amorphous InGaZnO₄ cooled from the melt at 270 K/ps, O atom (bonded to 2 In and 1 Zn; 2.56 Å from the defect) at interstitial H (charge -1; as a hydroxyl; nearest metals In at 2.5 Å, In at 2.5 Å, In at 2.8 Å, Zn at 2.8 Å and In at 3.0 Å) by r2SCAN (remark: not checked against measurements; a learned potential made the glass; metals trap two of the electrons, and in HSE06 such forms are almost never as stable as charge +1; without the cell's charged background, about 0.2 eV higher per unit of positive charge; with the core hole its sign may differ) => initial-state O 1s core-level binding energy shift relative to the O average in the defect-free film -1.15 eV, O 1s binding energy shift in the initial-state approximation, relative to the same atom without the defect -0.33 eV
C₂H₂ adsorbed on the clean Mo(110) surface, molecular adsorption, coverage 0.89 nm⁻² by r²SCAN+rVV10 (remark: this method missed its lab check) => E_slab+ads − E_slab − E_ads,free -4.47 eV